DFT results

According to HSE06, Ti<sub>2</sub>Pt<sub>2</sub>Cu<sub>2</sub>InAl in P-4m2, no. 115 has a density of states within about 0.4 eV of the Fermi level of 0.280 states/eV per atom.